First-principles data

| compound | system | method | remark | O K-edge XANES peak height (absolute cross section, peak 1 of 2) [Mb] | O K-edge absorption cross section at the 2nd of 2 peaks [Mb] |
|---|---|---|---|---|---|
| a-InGaZnO₄ obtained at a quenching rate of 3 K ps⁻¹ | O atom (neighbours Ga at 1.86 Å (which has 4 O), In at 2.06 Å (5 O), In at 2.20 Å (5 O)), quenched structure 2 without defects, reorganized into a lower-energy form, spectrum broadened by 1 eV, energy scale aligned using the measured ZnO peak | r2SCAN with a full core hole | not checked against measurements; a learned potential made the glass | 0.80 | 1.02 |